Computed values

Ta₃Cd₂N (tantalum cadmium nitride) (P4₁32, cubic) / r2SCAN / net magnetic moment: 0.00 μB/atom
Sr₃Ga₄O₉ (strontium gallium oxide) (P-1, triclinic) / HSE06+D3 / net magnetic moment: 0.00 μB/atom
Ta2NbTeI7 (Cm) / HSE06+D3 / net magnetic moment: 0.00 μB/atom
Y₃Fe₂Si₃ (yttrium iron silicide) (Cmcm, orthorhombic) / r2SCAN / net magnetic moment: 0.00 μB/atom
K-Au-Cd compound KAuCd₂ (Cmcm, orthorhombic) / r2SCAN / net magnetic moment: 0.00 μB/atom
Y₃Co₂Si₇ (yttrium cobalt silicide) (Cmmm, orthorhombic) / r2SCAN / net magnetic moment: 0.00 μB/atom
Ru-Ir compound Ru₂Ir₅ (R-3m, rhombohedral) / r2SCAN / net magnetic moment: 0.00 μB/atom
B2 C2 Ce1 (P4/mbm, tetragonal) / r2SCAN (remark: the magnetic order is undecided) / net magnetic moment: 0.00 μB/atom
HfMoN₂ (hafnium molybdenum nitride) (R-3m, rhombohedral) / r2SCAN / net magnetic moment: 0.00 μB/atom
L21 Ru₂VGa / PBEsol / net magnetic moment: 0.00 μB/atom
Sr15Ni16VO48 (P1) / r2SCAN+U (remark: the magnetic order is undecided) / net magnetic moment: 0.04 μB/atom
Zn16MnHf15O48 (R3) / r2SCAN (remark: the magnetic order is undecided) / net magnetic moment: 0.04 μB/atom
hexagonal Li2O2 (P63/mmc) / HSE06 / net magnetic moment: 0.00 μB/atom
LuAg16Ga7B8Se32 (I-4) / HSE06 / net magnetic moment: 0.00 μB/atom
K-Ba-Pt compound K₃BaPt₈ (R3m, rhombohedral) / r2SCAN / net magnetic moment: 0.00 μB/atom
ordered Cd₀.₈Zn₀.₂S (I-4m2, tetragonal) / r2SCAN+rVV10 / net magnetic moment: 0.00 μB/atom